DFT results

formula	space group	case	functional	remark	electron band mass [m_0]
B6N5As	R32	at 4.5 GPa	rev-vdW-DF2	-	0.62
Mo4SeTe7	P3m1, #156	-	DFT (PBE)	doubtful	0.57
GeSi7C8	P3m1, #156	-	GFN1-xTB (tight binding)	-	0.60
GeTi2O6	C2	-	DFT (PBE)	doubtful	1.77
Ca4HfN4	P-1, #2	-	DFT (PBEsol)	-	0.39
SnSi6C7	R3m, #160	+2% biaxial strain in the (11-20) plane	GFN1-xTB (tight binding)	doubtful	0.83
Sn3SiO8	Cmmm, #65	+1% uniaxial strain along [001]	PW91	-	0.15
thortveitite-type Cd2As2O7	C2/m	+0.75% biaxial strain in the (001) plane	DFT (PBE)	doubtful: the differences between the cells may be largely numerical noise or rounding	0.26